1. monoclinic zirconium(IV) oxide (P2₁/c, No. 14), antimony substitutional on zirconium, charge state +1: r2SCAN average net Bader charge of 2 zirconium atoms at a distance of 3.6 Å from the defect centre 2.67 e, average net Bader charge of 2 oxygen atoms at a distance of 3.6 Å from the defect centre -1.30 e, Bader effective charge of an individual Zr atom at a distance of 3.9 Å from the defect center 2.67 e